Calculated properties

α-cristobalite SiO2(101) with 4.9 single silanols per nm², band of the Si-O stretch of OH bonded to Si (mixed with the motion of the slab's own bonds; the lower in wavenumber of 2 such; one mode per cell) at the reacting site before the step Hf-O-H* + SiMe3(NMe2) → Hf-O-SiMe3* + HNMe2 (earlier: HfCl4 binds at O-H and loses Cl as HCl, then H2O replaces the grafted group's Cl with OH, releasing HCl (three times)), 1.6 nm² cell; r²SCAN+rVV10; mean length of the bonds involved in the stretch: 1.630 Å; bond-projected interatomic force constant in Cartesian coordinates: 26.3 eV/Å²; portion of the band attributable to the stated motion: 76 %